DFT results

SrRh6GeSb3 [P-6m2] by r2SCAN => closest Rh–Ge contact distance 2.55 Å, closest Rh–Sb contact distance 2.61 Å, closest Sr–Sb contact distance 3.19 Å
monoclinic Cu2CsF5 [No. 14] by r2SCAN => closest Cu–F contact distance 1.86 Å, closest Cs–F contact distance 2.96 Å
tetragonal CuPt6Zr [No. 123] by r2SCAN => closest Pt–Cu contact distance 2.74 Å, distance between nearest platinum atoms 2.74 Å, closest Zr–Pt contact distance 2.80 Å
orthorhombic YLaSe3 [No. 62] by r²SCAN+rVV10 => closest Y–Se contact distance 2.87 Å, closest La–Se contact distance 2.98 Å
ThI3Cl [C2/m] by r²SCAN+rVV10 => closest Th–Cl contact distance 2.79 Å, closest Th–I contact distance 2.95 Å
tetragonal UGdLiF8 [No. 82] by r²SCAN+U => closest Li–F contact distance 1.91 Å, closest Gd–F contact distance 2.25 Å, closest U–F contact distance 2.28 Å
triclinic NH6FeAs2O8 [No. 2] by r²SCAN+U => closest H–O contact distance 1.00 Å, closest N–H contact distance 1.02 Å, closest As–O contact distance 1.66 Å, closest Fe–O contact distance 1.96 Å
cubic Co4Cu3TlO12 [No. 204] by r²SCAN+U => closest Cu–O contact distance 1.84 Å, closest Co–O contact distance 1.90 Å, closest Tl–O contact distance 2.51 Å
monoclinic Ga2Sc8Ge [No. 12] by r2SCAN => closest Sc–Ga contact distance 2.77 Å, closest Sc–Ge contact distance 2.78 Å
monoclinic Sr3As2F [No. 15] by r²SCAN+rVV10 => closest Sr–F contact distance 2.40 Å, distance between nearest arsenic atoms 2.58 Å, closest Sr–As contact distance 3.07 Å
monoclinic GaAuSr2P [No. 11] by r²SCAN+rVV10 => closest Ga–P contact distance 2.43 Å, closest Au–Ga contact distance 2.54 Å, closest Sr–Ga contact distance 3.07 Å, closest Sr–P contact distance 3.09 Å
monoclinic KRb3F6 [No. 12] by r2SCAN => distance between nearest fluorine atoms 1.94 Å, closest K–F contact distance 2.61 Å, closest Rb–F contact distance 2.75 Å
cubic Cu3Pt4B3 [No. 220] by r2SCAN => closest Pt–B contact distance 2.15 Å, closest Cu–B contact distance 2.38 Å
eta-InCu2 [No. 194] by r2SCAN => closest Cu–In contact distance 2.54 Å, distance between nearest copper atoms 2.66 Å
cubic IrFe4Mo [No. 216] by r2SCAN => distance between nearest iron atoms 2.36 Å, closest Fe–Ir contact distance 2.78 Å, closest Mo–Fe contact distance 2.78 Å
Sr3GaSn3 [C2/m] by r2SCAN => closest Ga–Sn contact distance 2.80 Å, distance between nearest tin atoms 2.95 Å, closest Sr–Sn contact distance 3.25 Å, closest Sr–Ga contact distance 3.42 Å
orthorhombic Pd4Mg4Sr3 [No. 71] by r2SCAN => closest Mg–Pd contact distance 2.77 Å, closest Sr–Pd contact distance 3.16 Å
orthorhombic CoScP [No. 62] by r2SCAN => closest Co–P contact distance 2.29 Å, closest Sc–P contact distance 2.67 Å
BaPdCuGa [R3m] by r2SCAN => closest Pd–Ga contact distance 2.55 Å, closest Cu–Ga contact distance 2.56 Å, closest Ba–Cu contact distance 3.15 Å
orthorhombic Sn6PdSr2 [No. 38] by r2SCAN => closest Pd–Sn contact distance 2.65 Å, distance between nearest tin atoms 2.84 Å, closest Sr–Sn contact distance 3.44 Å
rhombohedral Pb8BaAs6 [No. 148] by r²SCAN+rVV10 => closest Pb–As contact distance 2.82 Å, closest Ba–As contact distance 3.21 Å
orthorhombic NbLiFr2Se4 [No. 70] by r²SCAN+rVV10 => closest Nb–Se contact distance 2.40 Å, closest Li–Se contact distance 2.56 Å, closest Fr–Se contact distance 3.75 Å
Mn2FeNi9 [P4/mmm] by r2SCAN => closest Fe–Ni contact distance 2.47 Å, distance between nearest nickel atoms 2.47 Å, closest Mn–Ni contact distance 2.50 Å
orthorhombic ThMnCsS3 [No. 63] by r²SCAN+rVV10 => closest Mn–S contact distance 2.38 Å, closest Th–S contact distance 2.79 Å, closest Cs–S contact distance 3.50 Å
TlCdPS4 [P21/m] by r²SCAN+rVV10 => closest P–S contact distance 2.02 Å, closest Cd–S contact distance 2.60 Å, closest Tl–S contact distance 3.15 Å
Ra2SrReO6 [R-3] by r2SCAN => closest Re–O contact distance 1.92 Å, closest Sr–O contact distance 2.42 Å, closest Ra–O contact distance 2.93 Å
orthorhombic RuMn2 [No. 63] by r2SCAN => closest Mn–Ru contact distance 2.55 Å, distance between nearest manganese atoms 2.60 Å
Zr3PdCu2Al3 [P-62m] by r2SCAN => closest Cu–Al contact distance 2.52 Å, closest Pd–Al contact distance 2.61 Å, closest Zr–Pd contact distance 2.78 Å
cubic In2AgNa3 [No. 227] by r2SCAN => closest Ag–In contact distance 2.95 Å, closest Na–In contact distance 3.28 Å
tetragonal YLaO2Br2 [No. 99] by r²SCAN+rVV10 => closest Y–O contact distance 2.25 Å, closest La–O contact distance 2.36 Å, closest La–Br contact distance 3.21 Å, closest Y–Br contact distance 3.24 Å
orthorhombic Ni3CuO6 [No. 65] by r²SCAN+U => closest Ni–O contact distance 1.80 Å, closest Cu–O contact distance 2.02 Å
orthorhombic Al4La [No. 74] by r2SCAN => distance between nearest aluminum atoms 2.65 Å, closest La–Al contact distance 3.22 Å